Simulation summary

With r²SCAN, we obtain for Cs2GeSe3 in C2/m a net spin moment of 0.0 Bohr magnetons per atom. Calculations on CuAu-ordered CuGaS2 in P-4m2 with r²SCAN yield a net spin moment of 0.0 Bohr magnetons per atom. With r²SCAN, we obtain for Ca4PtGa3 in Pmm2 a net spin moment of 0.0 Bohr magnetons per atom. Calculations on AgGaZn in F-43m with r²SCAN yield a net spin moment of 0.0 Bohr magnetons per atom. With r²SCAN, we obtain for Cu7Ge in Pmmn a net spin moment of 0.0 Bohr magnetons per atom. Calculations on O5PaV in C2/c with r²SCAN yield a net spin moment of 0.0 Bohr magnetons per atom. With HSE, we obtain for luzonite AsCu3S4 a net spin moment of 0.0 Bohr magnetons per atom. With r2SCANh, we obtain for Al2CuLiMg28O32 in Cmmm a net spin moment of 0.0 Bohr magnetons per atom.